DFT results

Task: estimate the r²SCAN+rVV10 result for the band of the symmetric B-H stretch of BH2 bonded to Si (one mode per cell) at the reacting site after the step BH3(g) → BH2* + H* (at the two atoms of one dimer (bare Si and bare Si)) on 2×1 reconstruction of clean Si0.25Ge0.75(001) (supercell cross-section 2.5 nm²) (remark: the product may have lower forms).
Answer: harm. freq. 2557 1/cm, Morse estimate of the anharmonic vibrational wave number 2457 1/cm and harmonic band position after H → D exchange 1850 1/cm